Simulation summary

Calculations on the reaction O-H* + HfCp(OMe)3 → O-Hf(C5H5)(OMe)2* + MeOH (HfCp(OMe)3 = (cyclopentadienyl)trimethoxohafnium) at a full inhibitor layer of butanethiol (bound by BuSH + OH* → C4H9S* + H2O; 3.3 per nm²), less one molecule per cell, on amorphous HfO2 surface with an OH density of 6.7 nm⁻² (1.19 nm² of surface per supercell) with r²SCAN+rVV10 (remark: one patch of a glass that a learned potential made) yield a Bader charge of the reacting H atom at the transition state of 0.63 e and a Bader charge of the reacting Hf atom at the transition state of 2.57 e. With r²SCAN+rVV10, we obtain for the reaction O-H* + Zr(NMe2)4 → O-Zr(NMe2)3* + HNMe2 (Zr(NMe2)4 = tetrakis(dimethylamido)zirconium) at a full inhibitor layer of butanethiol (bound by BuSH + OH* → C4H9S* + H2O; 3.0 per nm²), less one molecule per cell, on hydroxylated monoclinic ZrO2(-111), with 4.5 bridging OH per nm² (1.33 nm² cell) (remark: an unconfirmed saddle; other bonds change too) a Bader charge of the reacting H atom at the transition state of 0.57 e, a Bader charge of the reacting Zr atom at the transition state of 2.47 e and a Bader charge of the reacting N atom at the transition state of -1.22 e. Calculations on the reaction [C6H5N]H* + Hf(NMe2)4 → [C6H5N]Hf(NMe2)3* + HNMe2 (Hf(NMe2)4 = tetrakis(dimethylamido)hafnium) at a full inhibitor layer of aniline (bound by aniline → C6H6N* + H*; 2.7 per nm²), less one molecule per cell, on pristine NiSi(010) in the Pnma setting, where b is the smallest lattice parameter (1.13 nm² of surface per supercell) with r²SCAN+rVV10 (remark: the slab has a lower form) yield a Bader charge of the reacting H atom at the transition state of 0.48 e and a Bader charge of the reacting Hf atom at the transition state of 2.38 e. Calculations on the reaction C3H9OSi* + H2O → C3H10OSi + OH* at a full inhibitor layer of (dimethylamino)trimethylsilane (bound by SiMe3(NMe2) + H* → SiC3H9* + C2H7N; 2.5 per nm²) on disordered RuO2 layer on Ru(0001), with 3.8 OH per nm² (a model of ruthenium's native oxide) (1.57 nm² cell) with r²SCAN+rVV10 (remark: one patch of a glass that a learned potential made) yield a Bader charge of the reacting H atom at the transition state of 0.62 e. Calculations on the reaction O-H* + MoO2Cl2 → O-MoO2Cl* + HCl at a full inhibitor layer of 3-hexyne (bound by hexyne + H* → C6H11*; 2.7 per nm²), less one molecule per cell, on amorphous WO3 with 4.1 OH per nm² (a model of tungsten's native oxide) (1.46 nm² cell) with r²SCAN+rVV10 (remark: one patch of a glass that a learned potential made) yield a Bader charge of the reacting H atom at the transition state of 0.52 e, a Bader charge of the reacting Mo atom at the transition state of 2.56 e and a Bader charge of the reacting Cl atom at the transition state of -0.55 e. With r²SCAN+rVV10, we obtain for the reaction C5H9O2* + H2O → tBuCOOH + OH* at a full inhibitor layer of pivalic acid (bound by tBuCOOH → C5H9O2* + ½ H2; 3.8 per nm²) on bare Ru(0001) surface (1.57 nm² of surface per supercell) a Bader charge of the reacting H atom at the transition state of 0.66 e. With r²SCAN+rVV10, we obtain for the reaction O-H* + Mo(NtBu)2(NMe2)2 → O-Mo(NtBu)(NHtBu)(NMe2)2* (Mo(NtBu)2(NMe2)2 = bis(tert-butylimido)bis(dimethylamido)molybdenum) on native oxide of Co metal (wurtzite CoO(0001) model, 5.7 bridging OH groups per nm²) (1.40 nm² of surface per supercell) a Bader charge of the reacting H atom at the transition state of 0.54 e, a Bader charge of the reacting Mo atom at the transition state of 2.40 e and a Bader charge of the reacting N atom at the transition state of -1.18 e.